Simulation summary

hexagonal Laves phase VBe2 by r2SCAN => crystallographic density D_x 3.94 g/cm³, energy relative to competing phases -56 meV atom⁻¹, crystal binding energy relative to isolated atoms 4.34 eV/atom, DOS at E_F 0.53 per eV per atom [experimental value: density 3.8 g/cm³ (specific gravity)]
LiNbRhGa in F-43m by r2SCAN, of the electrons alone, at long wavelengths => n_max − n_min 0.000, optical index n 4.830
rutile-type SiO2 by r2SCAN, of the electrons alone, at long wavelengths => optical index n 1.805, n_max − n_min 0.046 [experimental value: refractive index 1.799 (stishovite, at 589 nm, single value), size of the birefringence 0.027 (stishovite, at 589 nm)]
CuS in F-43m, wavelength: 1240, thickness: 200 by r2SCAN => smallest principal value of ħω_p 5.86 eV, intermediate-to-maximum principal plasma frequency ratio 1, photon-energy span of the optically clear window above the lowest-lying plasmon mode 0.08 eV, reflectance R at λ = 1240 nm 94 %, Q_LSP (−ε′/ε″) at 1240 nm 5.21, lightness index L* 90
Heusler LiAg2In in Fm-3m by r2SCAN => net magnetization 0.00 μ_B/atom
W2ReB2C2 in P63mc by time-dependent LDA => energy loss at the strongest EEL peak by time-dependent density functional theory 27.9 eV
LiSCN in Cmcm by r2SCAN+rVV10 => formation energy from the elements -0.37 eV/atom
ZnSb2 in P212121 by r2SCAN+rVV10 => net magnetization 0.00 μ_B/atom
ZrTiNb4 in P-3m1 by r2SCAN with the coupling to phonons => electronic heat capacity coefficient γ_el (r2SCAN functional) 39.93 mJ/(mol K²)
Ac2TiGe2O9 in I222 by r2SCAN => high-frequency dielectric constant 4.15, lowest optical phonon frequency at Γ 76 cm^-1, highest phonon frequency at Γ with the non-analytical term correction 723 cm^-1, average frequency of the IR-active modes 176 cm^-1
La3ScBi2Sb3 in P6_3/mcm by r2SCAN+rVV10 => formation energy from the elements -1.21 eV/atom
Na2MgP in P4/nmm by r2SCAN+rVV10 => mean atomic volume 25.0 A^3/atom